[optB88-vdW//rev-vdW-DF2] the reaction HCl* → Cl* + H* on Si-terminated NbSi2(10-12) precovered with 9.1 Cl per nm², 1.53 nm² cell (remark: not checked against measurements; the surface itself rearranges; the layer rearranges into a lower form than its reference; the layer rearranges into a higher form than its reference, and a lower one may exist; the layer has a lower arrangement that the search missed; the search may have missed a lower arrangement of the layer; may include a further rebuilding of the surface): reaction energy E_rxn, non-interacting separate adsorbates = -1.24 eV
[LAK on r2SCAN geometries] amorphous In-Ga-Zn oxide (In:Ga:Zn = 5:1:6), In atom (neighbours O at 2.04, 2.09, 2.14, 2.16 and 2.29 Å; nearest metal In at 3.07 Å; 2.15 Å from the defect) at an O vacancy (charge +2; the missing O was bonded to 3 In; nearest metals In at 2.1 Å, In at 2.3 Å, In at 2.4 Å, In at 3.0 Å and In at 3.2 Å) (remark: such values missed their lab check, which had only other elements; a learned potential made the glass): ¹¹⁵In quadrupolar coupling constant C_Q = -227 MHz, EFG asymmetry parameter η = 0.71
[r2SCAN ΔSCF on HSE06 geometries] a-SiO2/β-Ga2O3(-201), O atom (bonded to 2 Si at 1.62 Å with an angle of 165°; 5.5 Å from the defect's centre; 4.3 Å into the amorphous SiO2 from the interface) at an O vacancy (charge 0; 1.3 Å into the amorphous SiO2 from the interface) in a stack (remark: atoms' shifts narrowly missed their lab check; one small model of the interface; includes this model's interface dipole): O 1s binding-energy shift (ΔE_B) with respect to the average line in the β-Ga2O3 without the defect = 1.36 eV
[LAK on r2SCAN geometries] non-crystalline In–Ga–Zn oxide with [In]:[Ga]:[Zn] = 1:4:1, Ga atom (bonded to 5 O; to 6 O without the defect; 2.07 Å from the defect) at an O vacancy (charge +2; the missing O was bonded to 1 In and 3 Ga; nearest metals Ga at 2.1 Å, Ga at 2.2 Å, Ga at 2.3 Å, In at 2.5 Å and Ga at 3.1 Å) (remark: such values missed their lab check; a learned potential made the glass; includes a lasting rearrangement of the glass): quadrupole interaction constant C_Q of the ⁷¹Ga nucleus = -16.9 MHz
[rev-vdW-DF2//r2SCAN+rVV10] solid ZnCl2 in Pna21, etch reaction ZnCl2(s) + 2 Htfac(g) → Zn(tfac)2(g) + 2 HCl(g) (tfac = trifluoroacetylacetonate) (remark: only r2SCAN+rVV10 has a lab check's verdict): overall reaction energy, normalised to the number of atoms removed = 1.67 eV
[r2SCAN on PBEsol geometries] copper in Fm-3m, Sc solute substituting for Cu at the 60° dislocation with Burgers vector 1/2⟨110⟩, slip vector 1/2⟨110⟩ on (111), line sense along ⟨110⟩, one defect per 7.6 Å of dislocation length (remark: this method missed its lab check): binding energy to the dislocation (positive = attractive) = 0.49 eV
[r2SCAN on HSE06 geometries] β-silicon nitride, carbon substitutional on silicon adjacent to a titanium substitutional on silicon, charge -1, spin 1/2, about Cs symmetry, nucleus: N with 1 C at 1.34 Å, 1 Si at 1.71 Å and 1 Ti at 1.99 Å, 1.99 Å from the atom with the most spin: Voronoi atomic spin population ρ = 0.020 electrons
[HSE06-D3(BJ)//r2SCAN+rVV10] hydroxylated monoclinic HfO2(-111), with 2.3 terminal OH and 2.3 bridging OH per nm², reaction O-AlEt2* + H2O → O-AlEt(OH)* + C2H6 (co-reactant's ligand exchange; following O-H* + AlEt3 → O-AlEt2* + C2H6; the grafted Al is bonded to one O and one OH of the surface), 1.31 nm² cell: post-reaction slab LUMO (vs. vacuum, any volatile product removed) = -1.65 eV